single Li atom on freestanding pristine monolayer 1T-PtSe2, where it lands by r²SCAN+rVV10 → atoms-in-molecules (AIM) charge on Li 0.90 e, shortest Li–Se distance d_min 2.55 Å, shortest Li–Pt distance d_min 2.78 Å
WN (tungsten mononitride) (Pm-3m), lithium interstitial (Li_i) by DFT-r2SCAN → partial charge on lithium from Bader analysis 0.87 e, Li site moment, m(Li) 0.0 μ_B, relaxation volume ΔV_rel 2.3 Å^3, closest Li-N contact 2.04 Å